As2GeK2 (space group No. 72), under biaxial strain of +3% in the (001) plane, other dimensions fixed by DFT-PBEsol (remark: doubtful) -> average electron effective mass 1.06 m_e
hexagonal diamond Si (space group P63/mmc) by GFN1-xTB (tight binding) -> bulk modulus B 83 GPa [measured: Si (Fd-3m): bulk modulus = 99 GPa (experimental reference value)]
tetragonal rutile O2Sn by DFT (LDA) -> theoretical E_g (direct) 0.849 eV [measured: band gap = 3.6 eV (tetragonal)]
C2HfSi (space group No. 156) by PET-OMAD-S (machine-learned potential) -> formation enthalpy -0.08 eV per atom
Cs2MoZnF6 (space group Fm-3m) by DFT-PBE -> wavenumber of the lowest-lying optical phonon at the Brillouin zone centre (negative if imaginary) -66.45 1/cm
Nb2O6SrTa (space group No. 38), under uniaxial strain of +0.8% in the [001] direction by DFT (LDA) -> lattice parameter a 2.894 Å, lattice constant b 11.61 Å, lattice parameter c 7.352 Å, density 7.402 g/cm³, average nearest-neighbor distance ⟨d_NN⟩ 2.029 Å, minimum first-shell coordination distance d_min of Nb 1.914 Å
InS (space group I4/mcm), -2.25% uniaxial strain along [110] by DFT (LDA) -> E(ε) − E(0) 1.538 meV atom⁻¹, σ (uniaxial, tension positive) -0.916 GPa
GaSe, two-dimensional (2D) nanosheet by DFT-PBE -> valence band maximum below the vacuum level 5.83 eV
Cr2IP (space group No. 31), under uniaxial strain of +1% in the [001] direction by DFT-PBE -> d_max from Cr to its first coordination shell 2.464 Å, mean lateral strain ε_lat -0.301 %
InNa3Se2 (space group No. 47) by DFT (LDA) -> V/N 29.5 Å³ per atom
AlGaO6Sc2 (space group No. 146) by DFT-PBEsol -> theoretical bandgap energy 4.28 eV
face-centered cubic Co by DFT (r2SCAN) -> density 9.046 g/cm³, average nearest-neighbor distance ⟨d_NN⟩ 2.483 Å, lattice parameter a 3.511 Å, mean Co-site bond distance (CN = 12) 2.483 Å [measured: density = 8.8 g/cm³ (fcc, 298 K), a = 3.55 Å (β, fcc)]
Mo2NbW (space group No. 225) by DFT (LDA) -> theoretical bandgap energy 0.00 eV
MgCd4Se2Te3 (space group I-4m2), -1.5% uniaxial strain along [110] by DFT-PBEsol -> lattice parameter a 4.464 Å, lattice parameter c 31.27 Å, density 5.410 g/cm³, average nearest-neighbor distance ⟨d_NN⟩ 2.707 Å, minimum first-shell coordination distance d_min of Mg 2.593 Å, d_max from Mg to its first coordination shell 2.593 Å
HfZr3Se8 (space group Pmm2) by SevenNet-l3i5 (machine-learned potential) (remark: doubtful: it relaxed to a cell whose proportions differ from the given one's by over 8%) -> formation enthalpy -1.10 eV per atom
cubic NiO by DFT-PBE (remark: doubtful) -> lattice parameter a 4.161 Å, density 6.887 g/cm³, average nearest-neighbor distance ⟨d_NN⟩ 2.080 Å, minimum first-shell coordination distance d_min of O 2.080 Å, d_max from O to its first coordination shell 2.080 Å [measured: a = 4.176 Å (rock-salt, cubic phase, stated for above the Neel temperature), density = 6.67 g/cm³ (slightly nickel-deficient)]
Al2F9Ga (space group No. 123), under uniaxial strain of -1% in the [110] direction by SevenNet-l3i5 (machine-learned potential) -> E(ε) − E(0) 0.576 meV atom⁻¹, σ (uniaxial, tension positive) -1.454 GPa
AgLi3O3 (space group No. 136) by LDA+U (remark: without LO-TO splitting) -> ω_max(Γ) 658 1/cm
FePdCo2 (space group I4/mmm), -1.2% biaxial strain in the (001) plane by DFT-PBEsol -> V/N 11.7 Å³ per atom
C2V (space group No. 191), using the VB2 cell parameters by DFT-PBE -> magnetization M 0.00 μB per atom
AgMo4 (space group No. 69), under uniaxial strain of +1.5% in the [010] direction by DFT-PBE -> lattice parameter a 3.159 Å, lattice constant b 4.491 Å, lattice parameter c 22.92 Å, density 10.04 g/cm³, average nearest-neighbor distance ⟨d_NN⟩ 2.706 Å, minimum first-shell coordination distance d_min of Mo 2.696 Å
GaInN6Sc4 (space group No. 6) by RPBE (remark: doubtful: it includes the strain energy of another functional's geometry) -> formation enthalpy -1.22 eV per atom
1T-S2Ta by DFT (LDA) -> bulk modulus B 65 GPa
Hf2S3Te3, two-dimensional (2D) nanosheet, in-plane strain: +3%, biaxial by DFT-PBEsol -> theoretical bandgap energy 0.00 eV